{"formula": "α-quartz SiO2", "sg": "P3_221, No. 154", "case": "Ag_Si defect, charge -2, spin 1/2, about C2 symmetry, nucleus: Si with 4 O at 1.55 to 1.66 Å, 3.34 Å from the atom with the most spin, mean of 2 alike", "xc": "r2SCAN on HSE06 geometries", "remark": "the isotropic part lacks core polarization", "isotropic ²⁹Si hyperfine coupling a [MHz]": -3.23, "axial ²⁹Si hyperfine coupling b (A∥ = a + 2b) [MHz]": -1.16}
{"formula": "Os-Al compound OsAl", "sg": "Pm-3m, No. 221", "case": "F_i defect, energetically preferred site, F with 2 Al and 2 Os neighbors, referenced to F2 gas", "xc": "PBEsol on rescaled r2SCAN geometries", "remark": "not checked against measurements", "solution energy (without zero-point energy) [eV]": 1.42, "solution energy (with zero-point energy from r2SCAN) [eV]": 1.45}
{"formula": "hafnium impurity at the CSL Σ5 (310)[001] symmetric tilt boundary in fcc copper", "case": "one impurity atom per 0.81 nm²", "xc": "PBEsol", "remark": "the same calculation in r2SCAN missed its lab check", "segregation energy from a substitutional site in bulk Cu (negative if bound) (most stable site) [eV]": -1.52}
{"formula": "amorphous InGaZnO4", "case": "O atom (bonded to 2 In, 1 Ga and 1 Zn at 1.91 to 2.41 Å), sample 3, generated by quenching, no defect introduced", "xc": "r2SCAN with semicore states", "remark": "such values missed their lab check; a learned potential made the glass", "quadrupole coupling C_Q of ¹⁷O [MHz]": -2.24}
{"formula": "amorphous Si3N4 with 4.3 NH2 and 4.3 NH per nm²", "case": "reaction N-H* + MoCl5 → N-MoCl4* + HCl at a full inhibitor layer of benzenethiol (bound by PhSH + NH2* → C6H5S* + NH3; 3.4 per nm²), less one molecule per cell,, 1.16 nm² cell, gas at 10 Pa", "xc": "transition-state theory on optB88-vdW//r2SCAN+rVV10", "remark": "not checked against measurements; from a constrained structure, not a true saddle; its edge-sharing tetrahedra may be unusually reactive; one patch of a glass that a learned potential made; the slab has a lower form; with estimated vibrations", "log10 of the net rate per site in s⁻¹, ignoring competing reactions (250 °C)": 4.1, "log10 of the net rate per site in s⁻¹, ignoring competing reactions (400 °C)": 3.9, "log10 of the net rate per site in s⁻¹, ignoring competing reactions (550 °C)": 3.2}
{"formula": "an isolated pair of neutral Be and Si atoms", "case": "lowest electronic state found, relative to the separate atoms", "xc": "scalar-relativistic CCSD(T)", "remark": "not checked against measurements", "interaction energy (0.25 Å apart) [eV]": 931.2, "interaction energy (0.3 Å apart) [eV]": 660.8, "interaction energy (0.35 Å apart) [eV]": 476.4, "interaction energy (0.4 Å apart) [eV]": 347.3, "interaction energy (0.45 Å apart) [eV]": 256.2, "interaction energy (0.5 Å apart) [eV]": 191.7}
{"formula": "a free-standing (111) film of 5 cation layers cut from polar orthorhombic (Pca21) ZrO2", "case": "polar axis c, 1×2 cell, with 3 × (OH⁻ added on the positive face and H⁺ added on the negative face) per 92 Å² cell", "xc": "PBEsol on r2SCAN+rVV10 geometries", "remark": "not checked against measurements; includes the effect of the field from its faces' net charge", "excess energy per surface area (mean of both faces, relative to the crystal and free H2O at 0 K) [J/m²]": 0.832, "energy relative to the bulk monoclinic (P21/c) phase and free H2O at 0 K [meV per cation]": 289.9, "energy change from the bare film (per pair of charges put on the faces, taking up H2O, negative if favorable) [eV]": -1.748}
{"formula": "isolated slab with 8 metal-atom layers built from bulk ferroelectric Pca21 Hf0.5Zr0.5O2 in the (101) orientation", "case": "polar axis c, Hf and Zr in alternate planes, with 1 × (O replaced by N on the positive face and O replaced by F on the negative face) per 37 Å² cell", "xc": "r2SCAN+rVV10", "remark": "not checked against measurements", "change from the bulk in the spacing between cation layers 7 and 8 (counted from the polarization's positive face) [%]": -9.2}
{"formula": "clean tungsten (110) surface", "case": "reaction MoO2Cl2 → MoOCl2* + O* (dissociative adsorption), in-plane supercell area 1.13 nm²", "xc": "r2SCAN+rVV10", "zero-point correction to the reaction energy (from the separated reactants to the product) [eV]": 0.00}
{"formula": "polar orthorhombic (Pca21) HfO2 with Y on 18.8% of the cation sites and compensating vacancies on 4.69% of the O sites", "case": "stress-free, one quasi-random Hf26Y6O61 cell", "xc": "r2SCAN+rVV10", "remark": "not checked against measurements; the polar phase is strongly distorted", "Hill bulk modulus [GPa]": 214, "Hill shear modulus [GPa]": 93}
{"formula": "Hf0.5Zr0.5O2:Ga (Pca2₁, 6.25% cation-site substitution, 1.56% of O sites vacant for charge balance)", "case": "stress-free boundary conditions, one quasirandom Hf15Zr15Ga2O63 simulation cell, whole-cell polarization switching that swaps polar and spacer layers", "xc": "LDA", "remark": "the same calculation in r2SCAN+rVV10 missed its lab check; real films switch at far lower fields", "intrinsic coercive field from the path's steepest slope (forward) [MV/cm]": 7.6, "intrinsic coercive field from the path's steepest slope (backward) [MV/cm]": 6.8}
{"formula": "In-Ga-Zn oxide (amorphous, 2:1:1 metal atomic ratio)", "case": "O atom (bonded to 2 Ga and 1 Zn; 3.78 Å from the defect) at interstitial H (charge -1; as a hydroxyl; nearest metals Zn at 2.4 Å, Zn at 2.5 Å, In at 2.6 Å, In at 2.8 Å and In at 3.0 Å)", "xc": "LAK on r2SCAN geometries", "remark": "such values missed their lab check; a learned potential made the glass; metals trap two of the electrons, and in HSE06 such forms are almost never as stable as charge +1", "quadrupole coupling C_Q of ¹⁷O [MHz]": 3.64}
{"formula": "one He atom on free-standing graphene with a ten-atom hole (two fused rings) whose 8 rim atoms each carry one H", "xc": "transition-state theory on RPBE-D3(0) on r2SCAN+rVV10 geometries", "remark": "not checked against measurements; rough, by a factor of ten or more; no tunnelling", "log10 of the rate of crossing the barrier through the sheet in s⁻¹ (per opening, from the gas at 1 bar, 25 °C)": 6.4, "log10 of the rate of crossing the barrier through the sheet in s⁻¹ (per opening, from the gas at 1 bar, 400 °C)": 7.2}
{"formula": "4H-SiC", "case": "Pt_i defect, overall spin moment 1 μB when the defect charge is -1, 0 μB when it is -2", "xc": "r2SCAN", "remark": "such values missed their lab check", "relaxation energy (charge -1, from the geometry of charge -2) [eV]": 0.50, "Huang Rhys factor (charge -1, from the geometry of charge -2)": 11, "effective phonon energy (charge -1, along the -1/-2 configuration coordinate) [meV]": 40, "relaxation energy (charge -2, from the geometry of charge -1) [eV]": 0.44, "Huang Rhys factor (charge -2, from the geometry of charge -1)": 9.2, "effective phonon energy (charge -2, along the -1/-2 configuration coordinate) [meV]": 41}
{"formula": "gas-phase dissociative electron attachment e⁻ + WCl5(NEtMe) → WCl4(NEtMe)⁻ + Cl", "xc": "PBE0-D3(BJ)//ωB97X-D3(BJ)", "remark": "not checked against measurements", "thermochemical threshold energy at 0 K [eV]": -0.48}
{"formula": "zirconium boride (ZrB2)", "sg": "P6/mmm, No. 191", "case": "Al_Zr defect", "xc": "optB86b-vdW on r2SCAN geometries", "remark": "not checked against measurements; may not be converged with the cell's size", "solution energy (against bulk Al and bulk Zr) [eV]": 3.54}